solid Os(C14H15)(C5Me5) (C14H15 has SMILES Cc1c2c(c(C)[c-]3cccc13)CCC2) (molecular crystal, space group P-1, 2 formula units per primitive cell, hypothetical packing copied from the Ru analogue) was studied in rev-vdW-DF2 (remark: this method missed its lab check on differences between like compounds), where its ΔZPE of sublimation equals -3.3 kJ mol⁻¹.
the sublimation 1/2 Hf2(C6H15NSi)2(NMe2)4(s) → HfC10H27N3Si(g) (C6H15NSi has SMILES CC[Si]([N-2])(CC)CC) (molecular crystal, space group P21/c, 2 formula units per primitive cell, hypothetical packing copied from the Ti analogue) was studied in rev-vdW-DF2 (remark: this method missed its lab check on differences between like compounds), where its ΔZPE of sublimation equals -1.7 kJ mol⁻¹.